Simulation summary

r2SCAN on HSE06 geometries predicts that the N–Al complex (N_i–Al_Ga) in α-gallium nitride (charge 0, spin 1/2, about C1 symmetry, nucleus: Ga with 4 N at 1.91 to 1.96 Å, 4.42 Å from the atom with the most spin) (remark: the isotropic part lacks core polarization; in a test radical the isotropic part was over 25% off the all-electron value) has a ⁶⁹Ga isotropic hyperfine coupling of 15.3 MHz and a b(⁶⁹Ga) (axial hf term, A∥ = a + 2b) of 1.55 MHz.